DFT (PBEsol) predicts that CoMnNi8Pd2 (I4mm) has an energy of mixing from CoPdNi4 and MnPdNi4 in the P4mm structure of -16.93 meV/atom, a Poisson's ratio (Hill average) of 0.299, a longitudinal speed of sound in a polycrystal of 5.918 km/s, a transverse speed of sound in a polycrystal of 3.169 km/s and an elastic Debye temperature of 469.1 K.